1. CH<sub>3</sub>O-covered Al/Cu-terminated η2-CuAl(001) surface (axes b < c < a), lateral cell area: 1.23 nm²: RPBE//rev-vdW-DF2 (remark: not checked against measurements; the surface itself rearranges; at best metastable in rev-vdW-DF2; may be far too high, as forms that rebuild the surface were set aside) integral formation energy per adsorbate at 8.1 nm⁻² coverage, vs. CH<sub>4</sub>(g), H<sub>2</sub>O(g) and H<sub>2</sub>(g) 0.63 eV
2. C<sub>2</sub>H<sub>5</sub>-covered Al/Cu-terminated θ-CuAl<sub>2</sub>(101) surface, lateral cell area: 1.41 nm²: optB88-vdW//rev-vdW-DF2 (remark: not checked against measurements; the surface itself rearranges; may be far too high, as forms that rebuild the surface were set aside) mean formation energy per adsorbate at 8.5 per nm², against CH<sub>4</sub>(g) and H<sub>2</sub>(g) 1.46 eV
3. an adlayer of atomic O on Rh(100), 1.16 nm² cell: rev-vdW-DF2 (remark: the surface itself rearranges; may be far too high, as forms that rebuild the surface were set aside) adlayer formation energy per adsorbate at 13.8/nm², with gas-phase O<sub>2</sub> as the reference state -1.53 eV, adlayer formation energy per adsorbate at 16.3/nm², with gas-phase O<sub>2</sub> as the reference state -1.37 eV, adlayer formation energy per adsorbate at 17.2/nm², with gas-phase O<sub>2</sub> as the reference state -1.25 eV
4. an adlayer of HCOO on Ir(100), 1.19 nm² cell: rev-vdW-DF2 integral formation energy per adsorbate at 8.4 nm⁻² coverage, vs. H<sub>2</sub>O(g), CH<sub>4</sub>(g) and H<sub>2</sub>(g) 1.42 eV, integral formation energy per adsorbate at 10.1 nm⁻² coverage, vs. H<sub>2</sub>O(g), CH<sub>4</sub>(g) and H<sub>2</sub>(g) 1.92 eV